DFT results

| Compound | Case | Method | Remark | Result |
|---|---|---|---|---|
| amorphous indium zinc oxide with an atomic In:Zn ratio of 1:2 | Zn atom (neighbours O at 1.94, 1.95 and 1.96 Å; H at 1.78 Å; nearest metal Zn at 3.12 Å; 1.78 Å from the defect) at an O vacancy with two H 4.1 and 4.2 Å away (charge 0; as two H on metals; the missing O was bonded to 4 In; the metals nearest to the vacant site are In at 2.3 Å, In at 2.6 Å, In at 2.6 Å, In at 2.8 Å and Zn at 3.0 Å) | LAK on r²SCAN geometries | such values missed their lab check; a learned potential made the glass | electric quadrupole interaction constant C_Q(⁶⁷Zn) 23.3 MHz; asymmetry parameter of the nuclear quadrupole interaction 0.47 |
| amorphous gallium zinc oxide with an atomic Ga:Zn ratio of 1:5 | Zn atom (bonded to 4 O at 1.96 to 2.02 Å), undefected host, quenched structure no. 6 | HSE06 on r²SCAN geometries | such values missed their lab check; a learned potential made the glass | electric quadrupole interaction constant C_Q(⁶⁷Zn) -13.9 MHz |